DFT results

Q: What does WC give for BaSiGe in P2/m (1 + 1 superlattice)?
A: The reflectance at 589 nm is 45.72 %, the refractive index at 589 nm is 3.610, the extinction coefficient at 589 nm is 2.313, the refractive index at 193 nm is 0.701 and the extinction coefficient at 193 nm is 2.061.

Task: estimate the TM result for Ta2Pd in I4/mcm.
Answer: reflectance at 589 nm 60.08 %, refractive index at 589 nm 3.152, extinction coefficient at 589 nm 3.788, refractive index at 193 nm 1.739 and extinction coefficient at 193 nm 2.119